Q: What does HSE06 on HSE06+D3(BJ) geometries give for an O atom (bonded to 2 Hf at 1.89 to 2.07 Å with an angle of 144°; 0.0 Å from the defect's centre; 2.0 Å into the amorphous HfO2 from the interface) at an O dangling bond (backed by one Hf) (charge -1; 2.0 Å into the amorphous HfO2 from the interface) in a stack of amorphous HfO$_2$/monolayer MoS$_2$ stack (remark: one small model of the interface)?
A: The ground-state intrinsic atomic orbital charge q$_{IAO}$ of O is -0.73 e.

Q: What does HSE06 + Boltzmann transport with a constant relaxation time give for K3Au5Pb (space group Imma) (r2SCAN structure, axes a < c < b) (remark: the same calculation in r2SCAN missed its lab check on Hall coefficients for a constant mean free path; a component's sign depends on the scattering that is assumed; so anisotropic that a polycrystal's value can lie far from the mean)?
A: The weak-field ordinary Hall coefficient at 295 K with the magnetic field along the a axis is -52.2 ×10⁻¹⁰ m³/C, the ordinary R$_H$ at 295 K (H ∥ b, low-field limit, negative if electron-like) is 4.54 ×10⁻¹⁰ m³/C, the weak-field ordinary Hall constant at 295 K for a c-axis field (positive if hole-like) is -17.6 ×10⁻¹⁰ m³/C and the ordinary Hall coefficient R$_0$ in the weak-field limit at 295 K, averaged over directions (negative for electron-like carriers) is -21.8 ×10⁻¹⁰ m³/C.